alpha-arsenic(III) telluride, interstitial lithium, each chemical potential set to the energy per atom of the pure element
functional: HSE
remark: a lower state may be missing; not checked against measurements
formation energy with the Fermi level at midgap: -1.21 eV
defect charge state q (EF at midgap): 1 e
E_f(q = +1, EF = E_VBM): -1.59 eV

adlayer of chd on Al-terminated RuAl(100), 1.61 nm² cell, chd: 1,3-cyclohexadiene
functional: rev-vdW-DF2
remark: a forced packing, past saturation
WF at 5.6 per nm²: 4.54 eV
average net Bader charge on each adsorbate at 5.6 nm^-2: -1.25 e

Si-O bond breaking by OH⁻(aq) in SiO2 modeled as a SiF3-OSiH3 cluster, associative attack at 1 molar etchant, with 3 more water molecules included explicitly
functional: PBE0-D3(BJ)/SMD//B3LYP-D4
remark: this method missed its lab check; no saddle was found, so a constrained structure stands in for it; in ωB97M-V/SMD it lies below a neighboring minimum, so is no barrier from that side
G_rel of the Si–O bond-forming, H-transfer transition state TS1 (25 °C, zero at separated reactants): 36.5 kJ/mol

gas-phase ion-pair process e⁻ + InF(NH2)2 → InF(NH2)⁺ + NH2⁻ + e⁻
functional: PBE0-D3(BJ)//ωB97X-D3(BJ)
remark: not checked against measurements
thermochemical threshold at 0 K: 10.05 eV